Calculated properties

HISS+SOC run on Pd2AuTe6 [P-31m] finished: calculated band gap = 0.00 eV